Computed values

r²SCAN+rVV10 run on (101) surface of α-cristobalite SiO₂ with 4.9 Q³ silanols/nm², band of the rock of CH3 bonded to C (mixed with the rock of CH2 bonded to C and Ru; the higher in wavenumber of 2 such; one mode per cell) at the reacting site after the step O-H* + Ru(EtCp)(dmpd) → O-Ru(dmpd)* + EtCpH (dmpd = 2,4-dimethylpentadienyl), cell area 1.6 nm² (remark: the product may have lower forms) finished: relative contribution of the named vibration to the band = 31 %
r²SCAN+rVV10 run on bare Mo(110), band of the skeletal bend at CH bonded to two C and two Mo (the lower in wavenumber of 2 such; 2 modes per cell) at the reacting site before the step C5H5* + H* → CpH (earlier: CpH dissociates at a bond to H), 1.1 nm² cell finished: relative contribution of the named vibration to the band = 68 %
r²SCAN+rVV10 run on (0001) surface of β-Si₃N₄ bearing 6.0 NH₂ and 6.0 NH per square nanometer, band of the rock of NH2 bonded to Si (2 modes per cell) at the reacting site before the step N-H* + SiMe2(NMe2)2 → N-SiMe2(NMe2)* + HNMe2, cell area 1.5 nm² (remark: less sure, as it couples to atoms that were held) finished: relative contribution of the named vibration to the band = 80 %